DFT results

InGa3TeSe3 [Cm] | r²SCAN+D3(BJ) | ΔEf -0.57 eV per atom
NbPSe [Immm] | BEEF-vdW | ΔEf -0.69 eV per atom
Zr3S3Se2Te [P3m1] | LDA | ΔEf -1.50 eV per atom
AgScY [I4mm, No. 107] | OFR2 | ΔEf -0.14 eV per atom
Cu₃Te₂ [P4mm, No. 99] | r²SCAN | ΔEf -0.04 eV per atom
Au₂RbCs₃P₂ [Pm, No. 6] | OFR2 | ΔEf -0.52 eV per atom
Lu₂CaO₄ [Cmcm, No. 63] | r²SCAN | ΔEf -3.64 eV per atom
ordered Hf₀.₅Zr₀.₅O₂ [I4̄m2, No. 119] | mBEEF | ΔEf -3.81 eV per atom
MoV₂N₃ [R32, No. 155] | r²SCAN | ΔEf -1.08 eV per atom
ZnBaGeSi₂ [I4̄m2, No. 119] | r²SCAN | ΔEf -0.22 eV per atom
TlY₂CsS₄ [P6̄m2, No. 187] | rVV10+SOC | ΔEf -1.84 eV per atom
ZnBeS₂ [Cm, No. 8] | PET-OMAD-S (machine-learned potential) | ΔEf -0.95 eV per atom
Sn₂Al₃PtY₃ [P6̄2m, No. 189] | MS-B86bl | ΔEf -0.86 eV per atom
Mg₂SeBr₂ [P3̄m1, No. 164] | TM (remark: doubtful: it includes the strain energy of another functional's geometry) | ΔEf -1.56 eV per atom
GaSi₅ [P3̄m1, No. 164] | LDA | ΔEf 0.41 eV per atom
Al₂Ga₃InAs₆ [Cm, No. 8] | PET-OMAD-S (machine-learned potential) | ΔEf -0.32 eV per atom
V2Nb2CN3 [P4mm] | r²SCAN | ΔEf -0.97 eV per atom
Ga₇P₃As₃Sb [R3m, No. 160] | r²SCAN+SOC (remark: doubtful: it includes the strain energy of another functional's geometry) | ΔEf -0.42 eV per atom
Ba3SrZn4O8 [Pm] | r²SCAN | ΔEf -2.26 eV per atom
ZrHfSbP [R3m, No. 160] | HSE (remark: doubtful: it includes the strain energy of another functional's geometry) | ΔEf -1.19 eV per atom
Ni₂PdPtSi₂ [P4mm, No. 99] | optB88-vdW (remark: doubtful: it includes the strain energy of another functional's geometry) | ΔEf -0.58 eV per atom
AlGa₃Sb₂P₂ [Cmm2, No. 35] | GGA-PBEsol | ΔEf -0.21 eV per atom
ordered ZnS₀.₈Te₀.₂ [R3m, No. 160] | GGA-PBEsol | ΔEf -0.69 eV per atom
ZrSrSi₂O₇ [Cmcm, No. 63] | vdW-DF-cx (remark: doubtful: it includes the strain energy of another functional's geometry) | ΔEf -3.18 eV per atom
WPtS2Se2 [C2/m] | LDA | ΔEf -0.39 eV per atom
Cs2RbK3At6 [Cm] | N12 | ΔEf -1.42 eV per atom
Cd3Zn4Te7 [R3m] | GGA-PBEsol | ΔEf -0.37 eV per atom
Al₂Na₆As₃P [Cm, No. 8] | AM05 (remark: doubtful: it includes the strain energy of another functional's geometry) | ΔEf -0.47 eV per atom
CsRbHgGeSe4 [I222] | WC | ΔEf -0.70 eV per atom
InRe [P6/mmm, No. 191] | r²SCAN | ΔEf 0.34 eV per atom
C40 tantalum digermanide [P6₄22, No. 181] | r²SCAN | ΔEf -0.19 eV per atom
InAgPdMg [F4̄3m, No. 216] | LDA | ΔEf -0.46 eV per atom